First-principles data

Au2CuRb3S3 [P21/m, No. 11] was studied in r2SCAN+rVV10, where its shear modulus equals 5.5 GPa and its Young's modulus equals 14.6 GPa.
Cs2Pt4Cd3 [Ibam] was studied in HSE06, where its calculated band gap equals 0.00 eV.
KOH·2H2O [P42mc] was studied in HSE06, where its calculated least direct gap equals 6.28 eV.
Bi2F2GeO4 [I4/mmm, No. 139] was studied in PBE, where its density equals 8.72 g/cm³, its energy above competing phases equals 187 meV/atom and its cohesive energy equals 4.18 eV/atom.
Within r²SCAN, zinc-blende beryllium telluride is found to have a volume of 22.6 Å³ per atom.
Within r²SCAN, Mn3S6Y2 [C2/m, No. 12] is found to have a volume of 21.1 Å³ per atom.
Within r²SCAN, CsFeO2 [I-42d, No. 122] is found to have a calculated least direct gap of 2.94 eV.
Within r²SCAN, ordered Na0.5Li0.5BaF3 [Fm-3m, No. 225] is found to have an electronic permittivity by r2SCAN of 2.45.
B2K2O13S3 [P1, No. 1] was studied in r²SCAN, where its magnetic moment equals 0.00 μB per atom.
Within PBEsol, CdLa3NaO6 [R-3c, No. 167] (compare: mixture) is found to have a volume in PBEsol of 14.61 Å³ per atom and a formation energy in PBEsol of -2.710 eV per atom.
Within HSE06, AgTe4TlZn2 [I-42m, No. 121] is found to have a calculated band gap of 0.89 eV.
brownmillerite Co2O5Sr2 [Pnma, No. 62] (transition: Néel) was studied in r2SCAN+U fit to orders, where its mean-field Néel temperature by the fit to orders equals 774 K, its Curie-Weiss temperature by the fit to orders equals -730 K, its magnon bandwidth by the fit to orders equals 127 meV and its magnon speed by the fit to orders equals 28.8 km/s.
AsBiNiO5 [P-1, No. 2] was studied in PBE, where its largest atomic moment equals 1.55 μB, its magnetisation equals 0.00 T and its lead of parallel spins over the best other order equals -14 meV per magnetic atom.
Within PBE, Al3O6V [R-3, No. 148] is found to have a density of 4.16 g/cm³, an energy above competing phases of 24 meV/atom and a cohesive energy of 6.22 eV/atom.
Ir4LaSc [F-43m, No. 216] was studied in r²SCAN, where its formation energy equals -0.72 eV per atom.
Within r2SCAN+U, MnHfF6 [Pmn21] is found to have a magnetic moment of 0.00 μB per atom.
Within r2SCAN+U, LiAlV2O4 [P2/m] is found to have a density of 4.66 g/cm³.
Within r²SCAN, Li3CrH6 [R-3] is found to have a density of 1.50 g/cm³, an energy above competing phases of -49 meV/atom and a cohesive energy of 2.55 eV/atom.
AuNaS2 [P-421m, No. 113] was studied in r²SCAN, where its volume equals 22.3 Å³ per atom.
GdGe2Ir2 [P4/nmm, No. 129] was studied in r²SCAN, where its energy given off on taking up N2 equals 1.59 eV per molecule and its mass that the first step takes up as N2 equals 1.7 %.
Within LDA against the same mixture, ordered Au3Se0.5S1.5 [P1, No. 1] (compare: mixture) is found to have an energy in LDA above the mixture of its competing phases of 32 meV per atom.
Co3Mg2Mn [P63/mmc, No. 194] was studied in PBE, where its volume equals 13.4 Å³ per atom.
O4Pd3 [Pm-3n, No. 223] was studied in r²SCAN, where its magnetic moment equals 0.11 μB per atom.
molybdenum(IV) telluride [P31m, No. 157] was studied in r2SCAN+D4, where its calculated excess of a free layer's least direct gap over its band gap equals 0.00 eV, its depth of a free layer's highest filled level below the vacuum's equals 4.96 eV, its step in the vacuum level across a free layer equals 0.09 eV, its calculated excess of a free layer's band gap over the crystal's equals 0.35 eV and its net moment of a free layer equals 0 μB per nm².